| Crystal | Symmetry | System | Method | Result |
|---|---|---|---|---|
| BiInSe2 | R3m | conduction electrons | HSE06 with spin–orbit coupling | peak thermoelectric power factor per relaxation time at 300 K for a thermopower magnitude of 100 μV/K or more 3.2 ×10¹⁰ W/(m K² s); peak thermoelectric power factor per relaxation time at 600 K for a thermopower magnitude of 100 μV/K or more 28 ×10¹⁰ W/(m K² s) |
| BaY2Te4 | Cmcm | 300 K | r2SCAN+rVV10 | lattice contribution to the thermal conductivity 1.3 W/m-K; lattice thermal conductivity κ_pure of isotopically pure material 1.3 W/m-K; polycrystalline lattice thermal conductivity (100 nm grain size) 1.0 W/m-K; lattice heat diffusivity 1.1 mm²/s; isochoric heat capacity Cv 1.14 MJ/(m³ K); heat-capacity-weighted phonon–phonon linewidth in per cent of frequency 2.2 |
| Mo2CoB2 | Immm | - | r²SCAN | average linear thermal expansion coefficient at 100 K 2.2 ppm/°C; average linear thermal expansion coefficient at 200 K 4.6 ppm/°C; average linear thermal expansion coefficient at 300 K 5.8 ppm/°C; average linear thermal expansion coefficient at 400 K 6.4 ppm/°C; average linear thermal expansion coefficient at 500 K 6.8 ppm/°C; average linear thermal expansion coefficient at 700 K 7.2 ppm/°C |
| Cu2MnInS4 | I-42m | - | r²SCAN | highest phonon frequency ω_max 343 1/cm; average phonon frequency ⟨ω⟩ 197 1/cm; θD (from mean phonon frequency) 378 K; width of the widest forbidden frequency range between phonon bands 73 1/cm; phonon zero-point energy EZP 36.6 meV atom⁻¹; cv at 298 K 0.429 J/g·K |